Simulation summary

At the r2SCAN meta-GGA level, Ag₂Sb [C2/m, monoclinic] shows a per-atom electron population of the occupied Ag(4d) states of 9.9, a centroid of the occupied Ag 4d PDOS (EF = 0) of -4.95 eV, a per-atom electron population of the occupied Sb(5s) states of 1.8, a centroid of the occupied Sb 5s PDOS (EF = 0) of -9.26 eV, a per-atom electron population of the occupied Sb(5p) states of 3.6 and a centroid of the occupied Sb 5p PDOS (EF = 0) of -3.35 eV.
At the r2SCAN+rVV10 level, C₂₃H₂₉O₄P [P1, triclinic] shows a per-atom electron population of the occupied O(2p) states of 4.7 and an occupied O 2p band center relative to the valence band maximum of -2.74 eV.
At the r2SCAN meta-GGA level, Ga₂Ca₃Si₃O₁₂ garnet shows a per-atom electron population of the occupied Ga(4s) states of 0.5, an occupied Ga 4s band center relative to the valence band maximum of -6.27 eV, a per-atom electron population of the occupied Ga(4p) states of 0.8, an occupied Ga 4p band center relative to the valence band maximum of -4.10 eV, a per-atom electron population of the occupied Si(3p) states of 0.9 and an occupied Si 3p band center relative to the valence band maximum of -3.77 eV.
According to r2SCAN meta-GGA, Sc6GaBi2 [P-62m] has a per-atom electron population of the occupied Bi(6s) states of 1.6, a centroid of the occupied Bi 6s PDOS (EF = 0) of -11.78 eV, a per-atom electron population of the occupied Bi(6p) states of 4.0 and a centroid of the occupied Bi 6p PDOS (EF = 0) of -3.38 eV.
At the r2SCAN meta-GGA level, Sr2MgMoO6 [Fm-3m] shows a per-atom electron population of the occupied Mo(4d) states of 3.3, an occupied Mo 4d band center relative to the valence band maximum of -4.40 eV, a per-atom electron population of the occupied O(2p) states of 5.1 and an occupied O 2p band center relative to the valence band maximum of -2.17 eV.
At the r2SCAN meta-GGA level, GaRh₃Ni [Cmcm, orthorhombic] shows a per-atom electron population of the occupied Ni(3d) states of 8.7, a centroid of the occupied Ni 3d PDOS (EF = 0) of -2.10 eV, a per-atom electron population of the occupied Rh(4d) states of 8.3, a centroid of the occupied Rh 4d PDOS (EF = 0) of -2.73 eV, a per-atom electron population of the occupied Ga(4s) states of 1.2 and a centroid of the occupied Ga 4s PDOS (EF = 0) of -7.43 eV.
According to r2SCAN meta-GGA, V₆SiC₃ [P2₁/m, monoclinic] has a per-atom electron population of the occupied V(3d) states of 3.9, a centroid of the occupied V 3d PDOS (EF = 0) of -2.52 eV, a per-atom electron population of the occupied Si(3p) states of 3.0, a centroid of the occupied Si 3p PDOS (EF = 0) of -3.82 eV, a per-atom electron population of the occupied C(2p) states of 3.4 and a centroid of the occupied C 2p PDOS (EF = 0) of -4.44 eV.
At the r2SCAN+rVV10 level, C12H9NO3 [P-1] shows a per-atom electron population of the occupied N(2p) states of 1.8 and an occupied N 2p band center relative to the valence band maximum of -8.48 eV.